## cesium yttrium cadmium bromide (CsYCdBr6) [P312]
PBEsol results
lowest zone-center optical phonon frequency (negative if imaginary): 27.14 cm^-1
average high-frequency dielectric constant: 3.097
static refractive index n(0) averaged over directions: 1.760
signed birefringence (nε − nω): -0.139

## silver tin antimonide (AgSn2Sb) [R-3m]
PBEsol results
lowest zone-center optical phonon frequency (negative if imaginary): 77.53 cm^-1

## CH2N4 [P1], at 4 GPa
rVV10 results
lowest zone-center optical phonon frequency (negative if imaginary): 145.3 cm^-1

## CsPbAlCl6 [P312]
r2SCAN results
lowest zone-center optical phonon frequency (negative if imaginary): -35.64 cm^-1
average high-frequency dielectric constant: 2.667
static refractive index n(0) averaged over directions: 1.633
signed birefringence (nε − nω): -0.152

## stannite Cu2CdSnS4 [I-42m], +3.6% uniaxial strain along [100]
PBEsol results
lowest zone-center optical phonon frequency (negative if imaginary): 56.58 cm^-1

## MnAl intermetallic [Pm-3m], biaxially strained by +2% in the (111) plane, cell otherwise fixed
HSE06 results
lowest zone-center optical phonon frequency (negative if imaginary): 258.9 cm^-1

## tungsten nitride (W3N2) [R-3m]
r2SCAN results
lowest zone-center optical phonon frequency (negative if imaginary): 89.98 cm^-1

## Ti3Pt intermetallic [Pm-3n], biaxial ε∥ = +1%, (111) plane
MEAM (force field) results
lowest zone-center optical phonon frequency (negative if imaginary): 102.7 cm^-1

## ZnCd2STe2 [Imm2]
PBEsol results
lowest zone-center optical phonon frequency (negative if imaginary): 32.67 cm^-1
orientation-averaged phonon thermal conductivity at 300 K: 3.471 W/m-K
isotopically pure lattice thermal conductivity κ_pure at 300 K, averaged over x, y and z: 3.526 W/m-K

## Ag2Cu3 [C2/m]
EAM (force field) results
lowest zone-center optical phonon frequency (negative if imaginary): 107.3 cm^-1

## CaScCu2Pb2 [P-3m1], +1.5% biaxial strain in the (0001) plane, other dimensions held
PBEsol results
lowest zone-center optical phonon frequency (negative if imaginary): 59.67 cm^-1

## Ti2V3Mn intermetallic [R-3m]
r2SCAN results
lowest zone-center optical phonon frequency (negative if imaginary): 167.3 cm^-1

## beryllium zinc selenide (BeZn3Se4) [Pm]
PBEsol results
lowest zone-center optical phonon frequency (negative if imaginary): 54.24 cm^-1
average high-frequency dielectric constant: 6.925
static refractive index n(0) averaged over directions: 2.631

## tin iodide (SnI2) [P3m1]
LDA results
lowest zone-center optical phonon frequency (negative if imaginary): 16.10 cm^-1

## InAl3PSb3 [R3m], -1% uniaxial strain along [11-20]
PBEsol results
lowest zone-center optical phonon frequency (negative if imaginary): 38.37 cm^-1

## LaNi2Mg intermetallic [R-3m]
HSE06 results
lowest zone-center optical phonon frequency (negative if imaginary): 88.01 cm^-1